Sr2Pb2TeSe3 [I4/mmm] by r2SCAN => electronic permittivity by r2SCAN 11.33
CsPtGa2 intermetallic [R-3m, No. 166] by r2SCAN+rVV10 => formation energy -0.47 eV/atom
hafnium cobalt germanide (HfCoGe) [Pnma, No. 62] by r2SCAN => mean energy of a set of vacancies 2.18 eV
titanium aluminum nitride (Ti2Al2N) [P-3m1, No. 164], (0001) surface plane by r2SCAN => surface energy 1.00 J/m2